Simulation summary

HgIn2SeS3 in R-3m | r2SCAN+rVV10 | ΔHf: -0.63 eV per atom
ordered Na₂.₅Li₀.₅Bi in P-4m2, #115 | r2SCAN+rVV10 | ΔHf: -0.50 eV per atom
Ba₃O(CO₄) in C2/c, #15 | DFT (r2SCAN) | ΔHf: -2.54 eV per atom
IrNb₃S₆ in P6₃22, #182 | DFT (r2SCAN) | ΔHf: -1.12 eV per atom
YbSnO₃ in R-3, #148 | DFT (r2SCAN) | ΔHf: -2.44 eV per atom
La₃Mn₂As₂F₇ in Imm2, #44 | DFT-PBE | ΔHf: -2.86 eV per atom
Ta₃As₂Te₂ in R-3m, #166 | DFT (r2SCAN) | ΔHf: -0.51 eV per atom
SrMnP₂ in Cccm, #66 | DFT (r2SCAN) | ΔHf: -0.81 eV per atom